Simulation summary

With CCSD(T)//ωB97X-D3(BJ), we obtain for the gas-phase dissociative electron attachment e⁻ + CHBrI → CHBr + I⁻ (remark: not checked against measurements; a ground state's spin is unsure; spin-contaminated) a thermochemical threshold at 0 K of -0.58 eV.
Calculations on the gas-phase ion-pair formation e⁻ + GeF(dmamp) → Ge(dmamp)⁺ + F⁻ + e⁻ (dmamp: 1-dimethylamino-2-methyl-2-propoxo) with ωB97M-V//ωB97X-D3(BJ) (remark: not checked against measurements) yield a thermochemical threshold at 0 K of 7.56 eV.